Computed values

transition-state theory on PBEsol with r2SCAN+rVV10's prefactor predicts that a single Mg adatom at a close-packed step of W(110) (remark: the same calculation in r2SCAN+rVV10 missed its lab check on barriers) has an adatom jump rate per path on the terrace at 25 °C of 2.5e+08 s⁻¹, an adatom jump rate per path on the terrace at 100 °C of 1.7e+09 s⁻¹, an adatom jump rate per path on the terrace at 250 °C of 1.4e+10 s⁻¹ and an adatom jump rate per path on the terrace at 400 °C of 4.8e+10 s⁻¹.

HSE06 on r2SCAN geometries predicts that an O atom (bonded to 2 In and 1 Ga at 1.78 to 2.18 Å) in amorphous In-Ga-O with In:Ga = 3:1 (quenched structure 6, no defects) (remark: such values missed their lab check; a learned potential made the glass) has a ¹⁷O QCC (C_Q) of 6.15 MHz.

ωB97M-V/C-PCM//B3LYP-D4 gives the oxidation of the Cd–S bond in the CdS cluster model Cd(OH)(H2O)2-SH by Br2 in aqueous solution (3 additional explicit water molecules, 1 M etchant, stepwise oxidation) (remark: this method missed its lab check; no saddle was found, so a constrained structure stands in for it; includes the metal's uptake of water; the metal may hold too few waters) an activation free energy from the separated reactants to the first transition state (S–Br bond formation) at 25 °C of -6.7 kJ/mol.

r2SCAN+rVV10 predicts that polar Pca2₁ Hf0.5Zr0.5O2 with cation-site La and anion-site H fractions of 3.12% and 1.56% respectively (zero stress, one Zr16Hf15LaO63H SQS supercell, coherent switching path through the t-phase) has a volume per cation site at the transition state of 33.90 Å³ and a calculated band gap E_g (at the transition state) of 4.7 eV.

CCSD(T)//ωB97X-D3(BJ) predicts that the gas-phase ion-pair formation e⁻ + WF4(NH2) → WF4⁺ + NH2⁻ + e⁻ (remark: not checked against measurements) has a 0 K thermochemical threshold energy of 11.92 eV.

RPBE//rev-vdW-DF2 predicts that atomic H adsorbed on Al-terminated θ-CuAl2(001) precovered with 2.2 dmap per nm² (1.83 nm² cell, dmap: 1-dimethylamino-2-propoxide) (remark: the same calculation in rev-vdW-DF2 missed its lab check on clean surfaces; the surface itself rearranges) has a ΔE_f (vs. H2(g)) of -0.19 eV.

rev-vdW-DF2 on r2SCAN+rVV10 geometries gives the reaction Si-O + CH3OH → Si-OCH3 + H-O of one molecule with one Si-O bond in Si28B6P4O75 model of BPSG with three B and two P for every 14 Si (at one 1.63 Å bond selected for a low transition-state energy, attacked Si coordinated by 4 O, leaving O by 1 P and 1 Si, Si–O–P angle 151°) (remark: not checked against measurements; the glass is a bond-switching model) a pre-reactive complex energy relative to the separated reactants (free molecule and empty glass) of -0.51 eV.

PBEsol on HSE06 geometries predicts that Mg on C's site next to a vacancy of C in C (Fd-3m) (charge -1, spin 3/2, about C2h symmetry, nucleus: C with 4 C at 1.50 to 1.55 Å, 1.5 Å from the atom with the most spin, mean of 4 alike) (remark: the ground state is unsure; not a gapped ground state in this method) has a carbon-13 contact hyperfine coupling of -2.99 MHz, a dipolar part of the ¹³C hyperfine interaction, (A∥ − A_iso)/2 of 0.62 MHz and an atomic spin population (Voronoi partitioning) of 0.009 electrons.

r2SCAN ΔSCF gives a V_Si-F_C pair in 4H-SiC (4H polytype, charge -3, on the Si site with 4 C at 1.88 to 1.89 Å and the C site with 4 Si at 1.88 to 1.90 Å, atom: Si with 1 F at 1.62 Å and 3 C at 1.83 to 1.88 Å, 1.6 Å from the defect) (remark: such values missed their lab check; the frozen core may make Si's shifts 10 to 20% too large) a ΔE_B(Si 2p) relative to the same site in the perfect lattice of -0.22 eV, a ΔE_B(Si 2p) relative to the perfect-crystal Si site average of -0.24 eV, an initial-state component of the silicon 2p XPS chemical shift, referenced to the same crystallographic site in the defect-free host of -0.39 eV and a core-hole screening component of the silicon 2p XPS chemical shift vs. the same crystallographic site in the defect-free crystal of 0.17 eV.

r2SCAN gives a Si vacancy with added 3 H near the interface of SiO2 on the polar faces of 4H-SiC (depth 0.7 Å in the 4H-SiC, SiO2 on Si-face (0001), interface 1) (remark: one site in one model; the defect moves or rebonds away from this site; includes a wider rearrangement of the stack; not checked against measurements) a binding energy (positive if bound) relative to 3 separate atoms of interstitial H 7.0 Å into the 4H-SiC (Fermi level at the VBM of 4H-SiC) of 5.21 eV and a binding energy (positive if bound) relative to 3 separate atoms of interstitial H 7.0 Å into the 4H-SiC (Fermi level at mid-gap of 4H-SiC) of 11.07 eV.

HSE06 on r2SCAN+rVV10 geometries predicts that zb-GaN:Zn,Ge with Zn on 4.17% and Ge on 4.17% of cation sites (zero stress, one Ga44Zn2Ge2N48 special quasirandom structure (SQS)) (remark: not checked against measurements) has an energy above the wurtzite phase of 24.7 meV per formula unit.

PBE0-D3(BJ) on r2SCAN+rVV10 geometries gives one Kr atom in amorphous phase of La2Si2O7 (at the migration bottleneck of one glass model, centred 1.98 Å from the nearest atom before gas insertion, tightest contact 2.78 Å from guest Kr to host O) (remark: not checked against measurements; a learned potential made the glass; bonds of the glass change; the gas only turns or shifts at the saddle; a lower path may be missing; counted from a lower form of the glass) a bottleneck energy of the easiest diffusion path through the glass, relative to the most stable site of 2.81 eV.

G0W0@ωB97X-D3(BJ)//ωB97X-D3(BJ) gives gaseous PhOMe (name: anisole) an electron binding energy of occupied level 1, numbered downward from the highest with degenerate levels taken together of 8.4 eV, an electron binding energy of occupied level 2, numbered downward from the highest with degenerate levels taken together of 9.3 eV, an electron binding energy of occupied level 3, numbered downward from the highest with degenerate levels taken together of 11.7 eV, an electron binding energy of occupied level 4, numbered downward from the highest with degenerate levels taken together of 12.7 eV, an electron binding energy of occupied level 5, numbered downward from the highest with degenerate levels taken together of 13.0 eV and an electron binding energy of occupied level 6, numbered downward from the highest with degenerate levels taken together of 13.1 eV.

r2SCAN gives an O atom (bonded to 1 In and 2 Ga at 1.85 to 2.10 Å) in amorphous indium gallium zinc oxide with an atomic ratio of In:Ga:Zn = 1:4:1 (quenched structure 5, no defects) (remark: such values missed their lab check; a learned potential made the glass) a ¹⁷O QCC (C_Q) of 5.83 MHz and an electric field gradient asymmetry parameter of 0.27.

transition-state theory on HSE06-D3(BJ)//r2SCAN+rVV10 gives the ligand transfer F* + SiHCl3 → Cl* + SiHFCl2, which hands Cl to a top La atom (originally bonded to 9 F) on (0001)-oriented LaF3 surface (1.33 nm² supercell) (remark: r2SCAN+rVV10 missed its lab check on barriers; a higher saddle may lie on the way; other bonds change too) a base-10 logarithm of the forward rate constant in s⁻¹ at 150 °C, with the adsorbed state as the initial state of 10.9, a base-10 logarithm of the forward rate constant in s⁻¹ at 250 °C, with the adsorbed state as the initial state of 11.2 and a base-10 logarithm of the forward rate constant in s⁻¹ at 350 °C, with the adsorbed state as the initial state of 11.5.

HSE06 gives a V_In-Te_As pair in CuAu-I ordered In0.5Ga0.5As (ordered alloy, lowest-energy configuration for each charge state) (remark: not checked against measurements) a relaxation volume of the defect with charge -2, electron chemical potential at the VBM of -15.4 Å³, a V_rel (q = -2, E_F = CBM) of -48.7 Å³, a strain derivative of the defect formation energy, dE_f/dε, for biaxial tension in the (001) plane, q = -2, E_F at the VBM of 154 meV/%, a formation energy change per unit tensile strain under uniaxial stress along [100] (tetragonal axes), lowest value over orientations, q = -2, E_F at the valence band maximum of 69 meV/% and an upper limit over orientations of the formation energy vs. tensile strain slope, [100] uniaxial stress in the tetragonal setting, charge -2, Fermi energy at the valence band edge of 82 meV/%.

rev-vdW-DF2 predicts that Al(Me-amd)I2 adsorbed on Al/Cu-terminated η2-CuAl(001) (axes b < c < a) (Me-amd: N,N'-dimethylacetamidinate) has a d(Al_ads–Cu_surf), shortest of 2.37 Å, a shortest Al(adsorbate)–Al(surface) bond length of 2.86 Å, a d(N_ads–Al_surf), shortest of 2.01 Å, a d(C_ads–Al_surf), shortest of 2.12 Å, a d(I_ads–Al_surf), shortest of 2.81 Å and a d(Al–N) in the adsorbate of 2.00 Å.

optB88-vdW//rev-vdW-DF2 gives Sc(Me-amd)3 adsorbed on Al/Sc-terminated Al3Sc(111) precovered with 2.5 CH3CH(CH2)CH3 per nm² (2.03 nm² cell, Me-amd: N,N'-dimethylacetamidinate) (remark: the same calculation in rev-vdW-DF2 missed its lab check on clean surfaces) an adsorbate binding energy (negative = attractive) of -2.28 eV and a change in E_ads with respect to the pristine surface (positive = less strongly bound) of 0.50 eV.

PBEsol gives Al/W-codoped Hf0.5Zr0.5O2 in the antipolar Pbca phase, 12.5 cation% Al and 6.25 cation% W (zero stress, one Hf13Zr13Al4W2O64 special quasirandom structure (SQS)) (remark: not checked against measurements) a shortest cell edge in the pseudocubic setting of 4.959 Å, a median of the three pseudocubic lattice parameters of 5.014 Å and a pseudocubic long-axis length of 5.182 Å.

r2SCAN predicts that F_O in a-InGaZnO4 (cooling rate 3 K/ps) (O site originally coordinated by two Ga at 1.84 and 1.86 Å and one In at 2.20 Å) (remark: a learned potential made the glass; not checked against measurements; one site in one model) has a Fermi level, counted upwards from the conduction band minimum, at which the ion takes two electrons and parts into a neutral O vacancy and a distant ion (charge +1) of 0.64 eV.

RPBE//r2SCAN+rVV10 predicts that the reaction O-MoCl4* + H2O + H2O → O-MoCl3(OH)* + HCl + H2O (co-reactant's ligand exchange; following O-H* + MoCl5 → O-MoCl4* + HCl; the grafted Mo is bonded to one O of the surface) on hydroxylated (101) surface of α-cristobalite SiO2, 4.9 OH nm⁻², all single silanols (1.63 nm² supercell) (remark: r2SCAN+rVV10 missed its lab check on barriers; the saddle may be that of another motion) has an E_a, largest rise from a local minimum to a saddle point of 0.84 eV.

r2SCAN+rVV10 predicts that initially clean Ag(100) after adsorption of 18.1 O atoms per nm² (1.33 nm² supercell) (remark: a rebuilt layer, which a real surface needn't reach; from a provisional projection; the slab may be too thin) has an avg. ICOHP (Ag–Ag back bonds, intact), before modification, surface Ag binding 2 added O of -0.60 eV and a post-modification mean ICOHP of surviving Ag-Ag back bonds at surface Ag bonded to 2 added O of -0.31 eV.

optB88-vdW on rev-vdW-DF2 geometries gives an ordered monolayer of the amine C4H11N (R-NH2 → RNH2*, R = butyl) on adsorbate-free Au(111) surface (coverage 5.49 molecules nm⁻², 2 per surface cell) (remark: not checked against measurements; noisy by about 0.05 eV; without the herringbone reconstruction) a substrate workfunction (WF) before SAM deposition of 5.49 eV.

r2SCAN gives a Zn atom (neighbours O at 1.93, 2.04, 2.04 and 2.13 Å; nearest metal In at 2.97 Å; 3.3 Å from the defect) at an O vacancy holding one H (charge 0; as H on metal; the missing O was bonded to 1 In and 2 Ga; nearest metals Ga at 1.8 Å, Ga at 2.0 Å, In at 2.4 Å, Zn at 3.3 Å and In at 3.6 Å) in amorphous indium gallium zinc oxide with an atomic ratio of In:Ga:Zn = 1:3:2 (remark: a learned potential made the glass; this form is never the stable one in HSE06) a s-channel spin population in the atom's projector augmented-wave sphere of 0.007 electrons, a p-orbital spin population in the atom's PAW sphere of 0.003 electrons and a net spin of d character in the atom's projector augmented-wave sphere of 0.004 electrons.

HSE06 predicts that an O_N-Fe_Ga pair in wurtzite GaN (charge +1, spin 5/2, about Cs symmetry, nucleus: Ga with 4 N at 1.94 to 1.95 Å, 3.2 Å from the atom with the most spin, mean of 2 alike) (remark: the isotropic part lacks core polarization) has an A_iso(⁶⁹Ga) of 6.55 MHz and an axial hyperfine coupling constant b of ⁶⁹Ga (with A∥ = a + 2b) of 1.16 MHz.

r2SCAN ΔSCF on r2SCAN+rVV10 geometries gives a surface O atom (bonded to Hf, and to V of the adsorbate; accepting an H bond from O; level with the adsorbate-free surface's top heavy atom) beside the adsorbed product of the step O-H* + VO(OiPr)3 → O-VO(OiPr)2* + iPrOH on (-111)-oriented monoclinic HfO2 after surface hydroxylation (2.3 × 10¹⁴ terminal and 2.3 × 10¹⁴ bridging OH groups/cm²) (θ = 0.76 nm⁻²) (remark: its lab check passed, but had no case like this; the product may have lower forms) a BE(O 1s) relative to E_vac of the surface prior to adsorption (single-line experimental calibration) of 535.43 eV, an O 1s relative binding energy (substrate line set to zero) of 0.23 eV, an O 1s CLS in the initial-state approximation, relative to the substrate peak of 0.42 eV and a final-state contribution to the O 1s core-level shift relative to the substrate peak of -0.19 eV.

PBE0-D3(BJ)/SMD//B3LYP-D4 gives the aqueous cleavage of the Si-O bond of SiF3-OAl(OH)3⁻ (a cluster model of a silicate of Al) by water (3 further explicit waters, in pure water, associative path) (remark: this method missed its lab check; includes the metal's uptake of water; the metal may hold too few waters; forms with a further bridge, which can be much lower, were left out) a Gibbs free energy of the third intermediate (adduct) relative to the separated reactants at 25 °C of 10.5 kJ/mol, a free energy of the fourth transition state (forming the Si–O bond) with respect to the isolated reactants at 25 °C of 37.1 kJ/mol, a G(INT4, adduct) − G(separated reactants) at 25 °C of 29.2 kJ/mol, a ΔG for forming the fifth intermediate, an adduct, from the separate reactants at 25 °C of 35.9 kJ/mol, a ΔG(TS6, Si–O cleavage) vs. separated reactants at 25 °C of 51.5 kJ/mol and a product-complex free energy at 25 °C, referenced to the free reactants of 11.6 kJ/mol.

LAK ΔSCF on r2SCAN geometries predicts that a Ga atom (neighbours O at 1.80, 1.82, 1.84 and 1.85 Å; nearest metal In at 3.03 Å) in amorphous indium gallium zinc oxide with an atomic ratio of In:Ga:Zn = 3:1:1 (quenched structure 5, no defects) (remark: not checked against measurements; a learned potential made the glass) has a Ga 2p core-level binding energy shift relative to the Ga average in the defect-free film of -0.08 eV.

rev-vdW-DF2 on r2SCAN+rVV10 geometries gives the reaction S-S + H2O → S-OH + H-S of one molecule with one S-S bond in amorphous phase of GeS2 (average of 3 typical bonds) (remark: the same calculation in r2SCAN+rVV10 missed its lab check on reaction energies; a learned potential made the glass; many such bonds gave no path) a ΔE_r with respect to the isolated gas molecule and the empty glass host (exothermic if < 0) of 0.67 eV.

r2SCAN predicts that an In atom (bonded to 5 O at 2.09 to 2.19 Å) in amorphous In-Ga oxide (In:Ga = 1:1) (defect-free, quenched sample 7) (remark: such values missed their lab check, which had only other elements; a learned potential made the glass) has a C_Q (e²qQ/h) of ¹¹⁵In of 240 MHz and an electric field gradient asymmetry parameter of 0.80.

r2SCAN predicts that MgZnO2 (Pmc21) with 12.5% of the Zn sites occupied by Zr (2.6×10²¹ cm⁻³) (ordered alloy, periodic dopants in charge state q = 0, undoped lattice parameters from r2SCAN, w/o SOC) (remark: not checked against measurements; the host is distorted throughout the cell; the valence band edge is ill-defined) has a calculated in-gap impurity band centroid above the valence band edge of 1.83 eV, a calculated lower edge of the in-gap impurity band relative to the VBM of 1.30 eV, a calculated energy above the VBM of the top of the impurity band in the bandgap of 2.04 eV, a proportion of in-gap impurity band states occupied by electrons of 100 %, a Zr character of the in-gap impurity band of 2 % and a proportion of the impurity-induced gap states on the zirconium atom's nearest neighbours of 2 %.

PBE0-D3(BJ)/SMD//B3LYP-D4 with no outer waters and a literature proton hydration energy gives the aqueous equilibrium [Ca(C2H4NO2)(H2O)5]⁺ + H2O ⇌ [Ca(C2H4NO2)(OH)(H2O)5] + H⁺ (ligand, in any protonation state: glycinate) (remark: the same calculation in ωB97M-V/SMD missed its lab check; the method's mean absolute error on like measurements is 4.1 log units) an acid ionization constant (pK_a) at 25 °C of 17.4.